DFT results

Q: What does r2SCAN give for antiperovskite Mg3AsN?
A: The average net Bader charge per Mg atom is 1.67 e, the average net Bader charge per As atom is -2.46 e and the average net Bader charge per N atom is -2.55 e.

Task: estimate the r2SCAN result for Sc2FeCo2 (space group #71).
Answer: average net Bader charge per Sc atom 1.49 e, average net Bader charge per Fe atom -0.51 e and average net Bader charge per Co atom -1.24 e

Task: estimate the r2SCAN result for Ca2Cu3InGa4 (space group P-4m2).
Answer: average net Bader charge per Ca atom 1.40 e, average net Bader charge per Cu atom -0.54 e, average net Bader charge per In atom -0.07 e and average net Bader charge per Ga atom -0.28 e

Q: What does r2SCAN give for Lu(IO3)3 (space group P21/c)?
A: The average net Bader charge per Lu atom is 2.32 e, the average net Bader charge per I atom is 2.74 e and the average net Bader charge per O atom is -1.17 e.

Task: estimate the r2SCAN result for SrCa2Ga (space group #63).
Answer: average net Bader charge per Sr atom 1.14 e, average net Bader charge per Ca atom 0.93 e and average net Bader charge per Ga atom -3.00 e

Q: What does r2SCAN give for Na2PaTaN4 (space group P2/m)?
A: The average net Bader charge per Na atom is 0.85 e, the average net Bader charge per Pa atom is 2.50 e, the average net Bader charge per Ta atom is 2.57 e and the average net Bader charge per N atom is -1.69 e.

Task: estimate the r2SCAN result for La2PtZn (space group #38).
Answer: average net Bader charge per La atom 1.32 e, average net Bader charge per Pt atom -1.81 e and average net Bader charge per Zn atom -0.82 e

Q: What does r2SCAN give for orthorhombic KCdF3 (space group #62)?
A: The average net Bader charge per K atom is 0.90 e, the average net Bader charge per Cd atom is 1.49 e and the average net Bader charge per F atom is -0.80 e.

Task: estimate the r2SCAN result for Nb4Ru (space group C2/m).
Answer: average net Bader charge per Nb atom 0.31 e and average net Bader charge per Ru atom -1.22 e

Task: estimate the r2SCAN result for Mg3Pd12Te (space group #123).
Answer: average net Bader charge per Mg atom 1.62 e, average net Bader charge per Pd atom -0.44 e and average net Bader charge per Te atom 0.39 e

Task: estimate the r2SCAN result for Bi2Si3O9 (space group #176).
Answer: average net Bader charge per Bi atom 2.08 e, average net Bader charge per Si atom 3.33 e and average net Bader charge per O atom -1.57 e

Q: What does r2SCAN+rVV10 give for Tl3Sc2InSe6 (space group #12)?
A: The average net Bader charge per Tl atom is 0.56 e, the average net Bader charge per Sc atom is 1.81 e, the average net Bader charge per In atom is 1.26 e and the average net Bader charge per Se atom is -1.10 e.

Task: estimate the r2SCAN result for Ba2RuOF6 (space group Cc).
Answer: average net Bader charge per Ba atom 1.74 e, average net Bader charge per Ru atom 2.00 e, average net Bader charge per O atom -0.89 e and average net Bader charge per F atom -0.77 e

Q: What does r2SCAN give for TaMoIrPt (space group Pmmm)?
A: The average net Bader charge per Ta atom is 1.44 e, the average net Bader charge per Mo atom is 0.64 e, the average net Bader charge per Ir atom is -0.98 e and the average net Bader charge per Pt atom is -1.10 e.

Task: estimate the r2SCAN result for Rh2CuBi (space group #225).
Answer: average net Bader charge per Rh atom -0.39 e, average net Bader charge per Cu atom 0.19 e and average net Bader charge per Bi atom 0.60 e

Q: What does r2SCAN+rVV10 give for C12H15CuN3O5 (space group #2)?
A: The average net Bader charge per N atom is -1.34 e, the average net Bader charge per H atom is 0.14 e, the average net Bader charge per Cu atom is 1.19 e, the average net Bader charge per C atom is 0.57 e and the average net Bader charge per O atom is -1.23 e.